- Ti5Pt5Ge3Si2 [R3m]: PBEsol+DMFT maximum long-time d-shell magnetic moment in the paramagnetic phase 0.067 μ_B, largest instantaneous d-shell moment m_inst 1.563 μ_B
- ZrPdSb [Pnma], (001) surface, 4.0 Å film: PBEsol+DMFT maximum long-time d-shell magnetic moment in the paramagnetic phase 0.021 μ_B, largest instantaneous d-shell moment m_inst 0.702 μ_B, quasi-particle mass in units of the bare band mass 1.006
- Zr4TiZn [P4/mmm], (110) surface, 4.4 Å film: PBEsol+DMFT maximum long-time d-shell magnetic moment in the paramagnetic phase 0.188 μ_B, largest instantaneous d-shell moment m_inst 1.670 μ_B, quasi-particle mass in units of the bare band mass 1.041
- VAl12 [Im-3]: PBEsol+DMFT maximum long-time d-shell magnetic moment in the paramagnetic phase 0.562 μ_B, largest instantaneous d-shell moment m_inst 1.957 μ_B, quasi-particle mass in units of the bare band mass 1.206
- Co4Pt3Pd [P4/mmm]: PBEsol+DMFT maximum long-time d-shell magnetic moment in the paramagnetic phase 1.562 μ_B, largest instantaneous d-shell moment m_inst 1.881 μ_B
- YVOSe2 [C2/m]: PBEsol+DMFT maximum long-time d-shell magnetic moment in the paramagnetic phase 2.197 μ_B, largest instantaneous d-shell moment m_inst 2.497 μ_B
- MgCu2V2O8 [C2/m], Hf-for-vanadium substitution, 1 in 4: PBEsol+DMFT (remark: not the ground state) maximum long-time d-shell magnetic moment in the paramagnetic phase 0.757 μ_B, largest instantaneous d-shell moment m_inst 1.437 μ_B
- vanadium ditelluride (VTe2) [P-6m2], neutral vacancy on the vanadium sublattice (site 3 of 3), 36-atom cell: PBEsol+DMFT maximum long-time d-shell magnetic moment in the paramagnetic phase 0.957 μ_B, largest instantaneous d-shell moment m_inst 2.112 μ_B
- Zr3VSe8 [R-3m]: PBEsol+DMFT maximum long-time d-shell magnetic moment in the paramagnetic phase 1.311 μ_B, largest instantaneous d-shell moment m_inst 2.080 μ_B, quasi-particle mass in units of the bare band mass 2.031
- orthorhombic copper germanate, Se-for-Ge substitution, 12.5% Se: PBEsol+DMFT (remark: not the ground state) maximum long-time d-shell magnetic moment in the paramagnetic phase 0.903 μ_B, largest instantaneous d-shell moment m_inst 0.961 μ_B
- full-Heusler Co2FeSi, Sn-for-Si substitution, 1 in 8: PBEsol+DMFT maximum long-time d-shell magnetic moment in the paramagnetic phase 2.526 μ_B, largest instantaneous d-shell moment m_inst 2.727 μ_B
- Mn2Rh3Ge [Cmmm], (010) surface, 6.4 Å film: PBEsol+DMFT maximum long-time d-shell magnetic moment in the paramagnetic phase 4.068 μ_B, largest instantaneous d-shell moment m_inst 4.154 μ_B
- Co-åkermanite (Ca2CoSi2O7): PBEsol+DMFT maximum long-time d-shell magnetic moment in the paramagnetic phase 2.866 μ_B, largest instantaneous d-shell moment m_inst 2.889 μ_B
- ZrCrGe [P-62m], (10-10) surface, 5.8 Å film: PBEsol+DMFT maximum long-time d-shell magnetic moment in the paramagnetic phase 3.709 μ_B, largest instantaneous d-shell moment m_inst 3.913 μ_B
- Sc2Fe3Ir [R-3m]: PBEsol+DMFT maximum long-time d-shell magnetic moment in the paramagnetic phase 1.392 μ_B, largest instantaneous d-shell moment m_inst 2.198 μ_B
- MgCuS2 [P3m1], (11-20) surface, 3.8 Å film: PBEsol+DMFT maximum long-time d-shell magnetic moment in the paramagnetic phase 0.096 μ_B, largest instantaneous d-shell moment m_inst 0.495 μ_B, quasi-particle mass in units of the bare band mass 1.073